Calculated properties

compound; system; functional; remark; result
α-cristobalite SiO₂(101) with mixed OSiMe3/OH termination (2.4 and 2.4 nm⁻², respectively); etch step (*O)Si(CH3)3 + H2O(g) → (*O)Si(CH3)2(OH) + CH4(g) (H2O replacing CH3), cell area 1.63 nm²; ωB97M-V//r2SCAN+rVV10 with a CCSD(T) cluster correction; r2SCAN+rVV10 missed its lab check on barriers; "activation barrier (from the adsorbed state) 2.50 eV; transition-state energy (relative to the separated reactants) 1.74 eV; reverse barrier (from the adsorbed products) 3.30 eV"
Si(111), with one F on each top Si atom; "etch step (*Si)SiF3 + HF(g) → *SiH + SiF4(g) (HF breaking the last Si-Si back bond; once the site has reacted with 2 F2), 1.15 nm² cell"; rev-vdW-DF2//r2SCAN+rVV10; "r2SCAN+rVV10 missed its lab check on barriers; a lower path may exist; an adsorbed atom starts beneath the surface"; "activation barrier (from the adsorbed state) 1.51 eV; transition-state energy (relative to the separated reactants) 1.34 eV; reverse barrier (from the adsorbed products) 3.46 eV; overall barrier (largest rise from any state to a later one, desorption included) 1.51 eV"
Cl-terminated Si₀.₅Ge₀.₅(100)-(2×1) surface with one Cl per dimer atom; etch step (*Ge)(*GeCl)(*Si)SiCl + HCl(g) → (*Ge)(*Si)SiCl2 + *GeHCl (HCl breaking the Si-Ge dimer bond), cell area 1.22 nm²; r2SCAN+rVV10; "this method missed its lab check on barriers; one random arrangement of the alloy"; "activation barrier (from the adsorbed state) 1.68 eV; transition-state energy (relative to the separated reactants) 1.51 eV; reverse barrier 1.65 eV; overall barrier (largest rise from any state to a later one) 1.68 eV"
beta-Si₃N₄ (0001) surface bearing 6.0 NH₂ and 6.0 NH per nm²; etch step (*N)2(*NH)SiF + H2(g) → (*N)2SiHF···*NH2 (H2 adding across the Si-N back bond (to *NH)), cell area 1.50 nm²; RPBE//r2SCAN+rVV10; r2SCAN+rVV10 missed its lab check on barriers; "activation barrier (from the adsorbed state) 2.85 eV; transition-state energy (relative to the separated reactants) 2.87 eV; reverse barrier 0.90 eV"
amorphous HfO₂ (6.7 F nm⁻²); etch step *HfF5 + HCl(g) → *HfF5-Cl + H (on 1 O) (HCl splitting its H-Cl bond), at a site where one Hf atom starts bonded to F at 1.89, F at 2.06, F at 2.09, F at 2.15, F at 2.16, O at 1.96 Å, 1.19 nm² cell; ωB97M-V//r2SCAN+rVV10; "not checked against measurements; one patch of a glass that a learned potential made; one site of one small amorphous model; the surface is metastable, as it has a lower form"; "activation barrier (from the adsorbed state) 0.36 eV; transition-state energy (relative to the separated reactants) 0.01 eV; reverse barrier 0.38 eV; overall barrier (largest rise from any state to a later one) 0.36 eV"